Computed values

r2SCAN gives SrAg2 (space group C2/m) a computed band gap E_g of 0.00 eV.
CAM-B3LYP gives ordered Mg0.75Cd0.25O (space group P-6m2, no. 187) (in the Mg3ZnO4 lattice) a computed E_g (direct) of 6.473 eV.